First-principles data

Compound & Symmetry & System & Functional & Result \\
\hline
Ni2 Pd1 Si1 & No. 63 & - & r²SCAN & ρ(300 K) for 8 nm × 8 nm wire (r2SCAN, SOC-corrected where applicable) 19.8 micro-ohm cm; Drude relaxation time at room temperature (r2SCAN, with any spin-orbit correction) 19.1 fs; r2SCAN Ziman electron-phonon resistivity at 77 K, SOC-corrected where applicable 1.70 micro-ohm cm; unscreened plasma frequency (r2SCAN, spin-orbit corrected where applicable) 4.80 eV; (1/ρ)(dρ/dT) of the phonon-limited resistivity at room temperature in r2SCAN with any SOC correction 0.371 % per K; resistivity anisotropy ρ$_{max}$/ρ$_{min}$ (r2SCAN, with any spin-orbit correction) 1.30 \\
C3 Ti2 Zr2 & No. 12 & - & r²SCAN & ρ(300 K) for 8 nm × 8 nm wire (r2SCAN, SOC-corrected where applicable) 26.3 micro-ohm cm; Drude relaxation time at room temperature (r2SCAN, with any spin-orbit correction) 17.5 fs; r2SCAN Ziman electron-phonon resistivity at 77 K, SOC-corrected where applicable 1.40 micro-ohm cm; unscreened plasma frequency ω$_p$ from the r²SCAN functional 3.45 eV; (1/ρ)(dρ/dT) of the phonon-limited resistivity at room temperature in r2SCAN with any SOC correction 0.483 % per K; resistivity anisotropy ρ$_{max}$/ρ$_{min}$ (r2SCAN, with any spin-orbit correction) 3.26 \\
C4 Nb3 Sc1 & No. 65 & - & r²SCAN & ρ(300 K) for 8 nm × 8 nm wire (r2SCAN, SOC-corrected where applicable) 33.5 micro-ohm cm; Drude relaxation time at room temperature (r2SCAN, with any spin-orbit correction) 6.5 fs; r2SCAN Ziman electron-phonon resistivity at 77 K, SOC-corrected where applicable 2.86 micro-ohm cm; unscreened plasma frequency ω$_p$ from the r²SCAN functional 5.16 eV; (1/ρ)(dρ/dT) of the phonon-limited resistivity at room temperature in r2SCAN with any SOC correction 0.440 % per K; resistivity anisotropy ρ$_{max}$/ρ$_{min}$ (r2SCAN, with any spin-orbit correction) 1.15 \\
Sr2PdIn3 & Cm & - & r²SCAN & ρ(300 K) for 8 nm × 8 nm wire (r2SCAN, SOC-corrected where applicable) 44.6 micro-ohm cm; Drude relaxation time at room temperature (r2SCAN, with any spin-orbit correction) 15.4 fs; r2SCAN Ziman electron-phonon resistivity at 77 K, SOC-corrected where applicable 6.49 micro-ohm cm; unscreened plasma frequency (r2SCAN, spin-orbit corrected where applicable) 3.24 eV; (1/ρ)(dρ/dT) of the phonon-limited resistivity at room temperature in r2SCAN with any SOC correction 0.342 % per K; maximum-to-minimum directional resistivity ratio 2.91 \\
Ga1 La1 Zn1 & No. 12 & - & r²SCAN & ρ(300 K) for 8 nm × 8 nm wire (r2SCAN, SOC-corrected where applicable) 97.5 micro-ohm cm; τ$_{Drude}$(300 K) 14.6 fs; r2SCAN Ziman electron-phonon resistivity at 77 K, SOC-corrected where applicable 12.29 micro-ohm cm; unscreened plasma frequency ω$_p$ from the r²SCAN functional 2.30 eV; (1/ρ)(dρ/dT) of the phonon-limited resistivity at room temperature in r2SCAN with any SOC correction 0.348 % per K; resistivity anisotropy ρ$_{max}$/ρ$_{min}$ (r2SCAN, with any spin-orbit correction) 1.52 \\
C1 N1 Ti2 & No. 166 & - & r²SCAN & ρ(300 K) for 8 nm × 8 nm wire (r2SCAN, SOC-corrected where applicable) 24.1 micro-ohm cm; Drude relaxation time at room temperature (r2SCAN, with any spin-orbit correction) 9.4 fs; r2SCAN Ziman electron-phonon resistivity at 77 K, SOC-corrected where applicable 0.59 micro-ohm cm; unscreened plasma frequency (r2SCAN, spin-orbit corrected where applicable) 6.33 eV; (1/ρ)(dρ/dT) of the phonon-limited resistivity at room temperature in r2SCAN with any SOC correction 0.498 % per K; resistivity anisotropy ρ$_{max}$/ρ$_{min}$ (r2SCAN, with any spin-orbit correction) 1.06 \\
Sc5Se6 & C2/m & - & r²SCAN & ρ(300 K) for 8 nm × 8 nm wire (r2SCAN, SOC-corrected where applicable) 42.6 micro-ohm cm; Drude relaxation time at room temperature (r2SCAN, with any spin-orbit correction) 9.1 fs; r2SCAN Ziman electron-phonon resistivity at 77 K, SOC-corrected where applicable 5.25 micro-ohm cm; unscreened plasma frequency (r2SCAN, spin-orbit corrected where applicable) 3.80 eV; (1/ρ)(dρ/dT) of the phonon-limited resistivity at room temperature in r2SCAN with any SOC correction 0.367 % per K; maximum-to-minimum directional resistivity ratio 1.79 \\
CrB-type VB & - & - & r²SCAN & ρ(300 K) for 8 nm × 8 nm wire (r2SCAN, SOC-corrected where applicable) 22.2 micro-ohm cm; Drude relaxation time at room temperature (r2SCAN, with any spin-orbit correction) 28.2 fs; r2SCAN Ziman electron-phonon resistivity at 77 K, SOC-corrected where applicable 0.36 micro-ohm cm; unscreened plasma frequency (r2SCAN, spin-orbit corrected where applicable) 4.15 eV; (1/ρ)(dρ/dT) of the phonon-limited resistivity at room temperature in r2SCAN with any SOC correction 0.494 % per K; resistivity anisotropy ρ$_{max}$/ρ$_{min}$ (r2SCAN, with any spin-orbit correction) 1.52 \\
P2 Sc3 & No. 62 & - & r²SCAN & ρ(300 K) for 8 nm × 8 nm wire (r2SCAN, SOC-corrected where applicable) 48.1 micro-ohm cm; Drude relaxation time at room temperature (r2SCAN, with any spin-orbit correction) 19.0 fs; r2SCAN Ziman electron-phonon resistivity at 77 K, SOC-corrected where applicable 6.89 micro-ohm cm; unscreened plasma frequency (r2SCAN, spin-orbit corrected where applicable) 1.97 eV; (1/ρ)(dρ/dT) of the phonon-limited resistivity at room temperature in r2SCAN with any SOC correction 0.390 % per K; maximum-to-minimum directional resistivity ratio 3.89 \\
C4 Nb3 Zr1 & No. 166 & - & r²SCAN & ρ(300 K) for 8 nm × 8 nm wire (r2SCAN, SOC-corrected where applicable) 49.1 micro-ohm cm; Drude relaxation time at room temperature (r2SCAN, with any spin-orbit correction) 4.5 fs; r2SCAN Ziman electron-phonon resistivity at 77 K, SOC-corrected where applicable 4.16 micro-ohm cm; unscreened plasma frequency (r2SCAN, spin-orbit corrected where applicable) 5.60 eV; temperature coefficient of the phonon-limited resistivity at room temperature 0.414 % per K; resistivity anisotropy ρ$_{max}$/ρ$_{min}$ (r2SCAN, with any spin-orbit correction) 1.02 \\
Se4 Zr5 & No. 87 & - & r²SCAN & ρ(300 K) for 8 nm × 8 nm wire (r2SCAN, SOC-corrected where applicable) 125.2 micro-ohm cm; Drude relaxation time at room temperature (r2SCAN, with any spin-orbit correction) 8.0 fs; r2SCAN Ziman electron-phonon resistivity at 77 K, SOC-corrected where applicable 16.12 micro-ohm cm; unscreened plasma frequency (r2SCAN, spin-orbit corrected where applicable) 2.47 eV; (1/ρ)(dρ/dT) of the phonon-limited resistivity at room temperature in r2SCAN with any SOC correction 0.360 % per K; maximum-to-minimum directional resistivity ratio 1.08 \\
B11 ZrAg & P4/nmm & - & r²SCAN & ρ(300 K) for 8 nm × 8 nm wire (r2SCAN, SOC-corrected where applicable) 29.7 micro-ohm cm; Drude relaxation time at room temperature (r2SCAN, with any spin-orbit correction) 15.0 fs; resistivity due to phonon scattering at 77 K, calculated with Ziman's formula 2.74 micro-ohm cm; unscreened plasma frequency (r2SCAN, spin-orbit corrected where applicable) 4.50 eV; (1/ρ)(dρ/dT) of the phonon-limited resistivity at room temperature in r2SCAN with any SOC correction 0.356 % per K; resistivity anisotropy ρ$_{max}$/ρ$_{min}$ (r2SCAN, with any spin-orbit correction) 1.18 \\
Ti5C3As2 & R-3m & - & r²SCAN & ρ(300 K) for 8 nm × 8 nm wire (r2SCAN, SOC-corrected where applicable) 63.4 micro-ohm cm; Drude relaxation time at room temperature (r2SCAN, with any spin-orbit correction) 7.1 fs; r2SCAN Ziman electron-phonon resistivity at 77 K, SOC-corrected where applicable 4.45 micro-ohm cm; unscreened plasma frequency (r2SCAN, spin-orbit corrected where applicable) 3.70 eV; (1/ρ)(dρ/dT) of the phonon-limited resistivity at room temperature in r2SCAN with any SOC correction 0.431 % per K; resistivity anisotropy ρ$_{max}$/ρ$_{min}$ (r2SCAN, with any spin-orbit correction) 1.02 \\
C5 Nb1 Zr4 & No. 139 & - & r²SCAN & ρ(300 K) for 8 nm × 8 nm wire (r2SCAN, SOC-corrected where applicable) 30.2 micro-ohm cm; Drude relaxation time at room temperature (r2SCAN, with any spin-orbit correction) 9.7 fs; r2SCAN Ziman electron-phonon resistivity at 77 K, SOC-corrected where applicable 2.82 micro-ohm cm; unscreened plasma frequency (r2SCAN, spin-orbit corrected where applicable) 4.35 eV; temperature coefficient of the phonon-limited resistivity at room temperature 0.440 % per K; resistivity anisotropy ρ$_{max}$/ρ$_{min}$ (r2SCAN, with any spin-orbit correction) 1.34 \\
Cd3 Li8 & No. 166 & - & r²SCAN & ρ(300 K) for 8 nm × 8 nm wire (r2SCAN, SOC-corrected where applicable) 31.8 micro-ohm cm; Drude relaxation time at room temperature (r2SCAN, with any spin-orbit correction) 6.7 fs; r2SCAN Ziman electron-phonon resistivity at 77 K, SOC-corrected where applicable 3.62 micro-ohm cm; unscreened plasma frequency (r2SCAN, spin-orbit corrected where applicable) 6.04 eV; (1/ρ)(dρ/dT) of the phonon-limited resistivity at room temperature in r2SCAN with any SOC correction 0.362 % per K; resistivity anisotropy ρ$_{max}$/ρ$_{min}$ (r2SCAN, with any spin-orbit correction) 1.06 \\
Cu1 Si3 Sr2 & No. 69 & - & r²SCAN & ρ(300 K) for 8 nm × 8 nm wire (r2SCAN, SOC-corrected where applicable) 98.8 micro-ohm cm; Drude relaxation time at room temperature (r2SCAN, with any spin-orbit correction) 40.6 fs; r2SCAN Ziman electron-phonon resistivity at 77 K, SOC-corrected where applicable 5.23 micro-ohm cm; unscreened plasma frequency (r2SCAN, spin-orbit corrected where applicable) 1.69 eV; temperature coefficient of the phonon-limited resistivity at room temperature 0.388 % per K; resistivity anisotropy ρ$_{max}$/ρ$_{min}$ (r2SCAN, with any spin-orbit correction) 2.66 \\
In5 La1 Pd1 & No. 123 & - & r²SCAN & ρ(300 K) for 8 nm × 8 nm wire (r2SCAN, SOC-corrected where applicable) 29.9 micro-ohm cm; Drude relaxation time at room temperature (r2SCAN, with any spin-orbit correction) 9.4 fs; r2SCAN Ziman electron-phonon resistivity at 77 K, SOC-corrected where applicable 3.77 micro-ohm cm; unscreened plasma frequency ω$_p$ from the r²SCAN functional 5.37 eV; (1/ρ)(dρ/dT) of the phonon-limited resistivity at room temperature in r2SCAN with any SOC correction 0.344 % per K; resistivity anisotropy ρ$_{max}$/ρ$_{min}$ (r2SCAN, with any spin-orbit correction) 1.67 \\
CrB-type SrGe & No. 63 & - & r²SCAN & ρ(300 K) for 8 nm × 8 nm wire (r2SCAN, SOC-corrected where applicable) 39.8 micro-ohm cm; Drude relaxation time at room temperature (r2SCAN, with any spin-orbit correction) 19.7 fs; r2SCAN Ziman electron-phonon resistivity at 77 K, SOC-corrected where applicable 6.42 micro-ohm cm; unscreened plasma frequency (r2SCAN, spin-orbit corrected where applicable) 2.61 eV; (1/ρ)(dρ/dT) of the phonon-limited resistivity at room temperature in r2SCAN with any SOC correction 0.353 % per K; resistivity anisotropy ρ$_{max}$/ρ$_{min}$ (r2SCAN, with any spin-orbit correction) 4.67 \\
Ag2 Sr1 & No. 74 & - & r²SCAN & ρ(300 K) for 8 nm × 8 nm wire (r2SCAN, SOC-corrected where applicable) 22.6 micro-ohm cm; τ$_{Drude}$(300 K) 23.1 fs; r2SCAN Ziman electron-phonon resistivity at 77 K, SOC-corrected where applicable 2.18 micro-ohm cm; unscreened plasma frequency ω$_p$ from the r²SCAN functional 4.56 eV; (1/ρ)(dρ/dT) of the phonon-limited resistivity at room temperature in r2SCAN with any SOC correction 0.342 % per K; resistivity anisotropy ρ$_{max}$/ρ$_{min}$ (r2SCAN, with any spin-orbit correction) 1.65 \\
NbRhSi & Pnma & - & r²SCAN & ρ(300 K) for 8 nm × 8 nm wire (r2SCAN, SOC-corrected where applicable) 94.5 micro-ohm cm; Drude relaxation time at room temperature (r2SCAN, with any spin-orbit correction) 30.5 fs; r2SCAN Ziman electron-phonon resistivity at 77 K, SOC-corrected where applicable 6.16 micro-ohm cm; unscreened plasma frequency (r2SCAN, spin-orbit corrected where applicable) 1.76 eV; (1/ρ)(dρ/dT) of the phonon-limited resistivity at room temperature in r2SCAN with any SOC correction 0.384 % per K; maximum-to-minimum directional resistivity ratio 1.40 \\
Ge1 Nb4 Ni1 & No. 97 & spin-orbit: if heavy & r²SCAN & ρ(300 K) for 8 nm × 8 nm wire (r2SCAN, SOC-corrected where applicable) 89.9 micro-ohm cm \\
C1 N2 Zr3 & No. 164 & - & r²SCAN & ρ(300 K) for 8 nm × 8 nm wire (r2SCAN, SOC-corrected where applicable) 27.0 micro-ohm cm; Drude relaxation time at room temperature (r2SCAN, with any spin-orbit correction) 6.1 fs; resistivity due to phonon scattering at 77 K, calculated with Ziman's formula 1.19 micro-ohm cm; unscreened plasma frequency (r2SCAN, spin-orbit corrected where applicable) 7.15 eV; (1/ρ)(dρ/dT) of the phonon-limited resistivity at room temperature in r2SCAN with any SOC correction 0.449 % per K; resistivity anisotropy ρ$_{max}$/ρ$_{min}$ (r2SCAN, with any spin-orbit correction) 1.01 \\
C1 O1 Zr2 & No. 166 & - & r²SCAN & ρ(300 K) for 8 nm × 8 nm wire (r2SCAN, SOC-corrected where applicable) 23.2 micro-ohm cm; Drude relaxation time at room temperature (r2SCAN, with any spin-orbit correction) 8.5 fs; r2SCAN Ziman electron-phonon resistivity at 77 K, SOC-corrected where applicable 1.42 micro-ohm cm; unscreened plasma frequency (r2SCAN, spin-orbit corrected where applicable) 5.85 eV; (1/ρ)(dρ/dT) of the phonon-limited resistivity at room temperature in r2SCAN with any SOC correction 0.424 % per K; resistivity anisotropy ρ$_{max}$/ρ$_{min}$ (r2SCAN, with any spin-orbit correction) 3.36 \\
In2 N1 Ti3 & No. 213 & - & r²SCAN & ρ(300 K) for 8 nm × 8 nm wire (r2SCAN, SOC-corrected where applicable) 118.6 micro-ohm cm; Drude relaxation time at room temperature (r2SCAN, with any spin-orbit correction) 11.8 fs; resistivity due to phonon scattering at 77 K, calculated with Ziman's formula 9.16 micro-ohm cm; unscreened plasma frequency (r2SCAN, spin-orbit corrected where applicable) 2.26 eV; (1/ρ)(dρ/dT) of the phonon-limited resistivity at room temperature in r2SCAN with any SOC correction 0.394 % per K; resistivity anisotropy ρ$_{max}$/ρ$_{min}$ (r2SCAN, with any spin-orbit correction) 1.00 \\
Pd1 Tc2 Zr3 & No. 164 & spin-orbit: if heavy & r²SCAN & ρ(300 K) for 8 nm × 8 nm wire (r2SCAN, SOC-corrected where applicable) 38.7 micro-ohm cm \\
CdGe2As2 & R-3m & - & r²SCAN & ρ(300 K) for 8 nm × 8 nm wire (r2SCAN, SOC-corrected where applicable) 35.3 micro-ohm cm; Drude relaxation time at room temperature (r2SCAN, with any spin-orbit correction) 7.6 fs; r2SCAN Ziman electron-phonon resistivity at 77 K, SOC-corrected where applicable 4.22 micro-ohm cm; unscreened plasma frequency (r2SCAN, spin-orbit corrected where applicable) 5.34 eV; (1/ρ)(dρ/dT) of the phonon-limited resistivity at room temperature in r2SCAN with any SOC correction 0.351 % per K; resistivity anisotropy ρ$_{max}$/ρ$_{min}$ (r2SCAN, with any spin-orbit correction) 1.54 \\
Rh1 Sc1 Si2 & No. 62 & - & r²SCAN & ρ(300 K) for 8 nm × 8 nm wire (r2SCAN, SOC-corrected where applicable) 40.3 micro-ohm cm; Drude relaxation time at room temperature (r2SCAN, with any spin-orbit correction) 18.4 fs; r2SCAN Ziman electron-phonon resistivity at 77 K, SOC-corrected where applicable 4.29 micro-ohm cm; unscreened plasma frequency (r2SCAN, spin-orbit corrected where applicable) 2.54 eV; temperature coefficient of the phonon-limited resistivity at room temperature 0.395 % per K; resistivity anisotropy ρ$_{max}$/ρ$_{min}$ (r2SCAN, with any spin-orbit correction) 6.29 \\
Zr4N & P2/m & spin-orbit: if heavy & r²SCAN & ρ(300 K) for 8 nm × 8 nm wire (r2SCAN, SOC-corrected where applicable) 70.4 micro-ohm cm \\
Na1 S3 Sc2 & No. 164 & spin-orbit: if heavy & r²SCAN & ρ(300 K) for 8 nm × 8 nm wire (r2SCAN, SOC-corrected where applicable) 54.8 micro-ohm cm \\
La1 Ru1 Si1 & No. 129 & - & r²SCAN & ρ(300 K) for 8 nm × 8 nm wire (r2SCAN, SOC-corrected where applicable) 54.4 micro-ohm cm; Drude relaxation time at room temperature (r2SCAN, with any spin-orbit correction) 7.4 fs; r2SCAN Ziman electron-phonon resistivity at 77 K, SOC-corrected where applicable 9.76 micro-ohm cm; unscreened plasma frequency (r2SCAN, spin-orbit corrected where applicable) 3.53 eV; (1/ρ)(dρ/dT) of the phonon-limited resistivity at room temperature in r2SCAN with any SOC correction 0.358 % per K; maximum-to-minimum directional resistivity ratio 1.34 \\
CaLaC & R3m & spin-orbit: if heavy & r²SCAN & ρ(300 K) for 8 nm × 8 nm wire (r2SCAN, SOC-corrected where applicable) 34.9 micro-ohm cm \\
Co1 Ni1 Sc1 Si3 & No. 139 & spin-orbit: if heavy & r²SCAN & ρ(300 K) for 8 nm × 8 nm wire (r2SCAN, SOC-corrected where applicable) 45.6 micro-ohm cm \\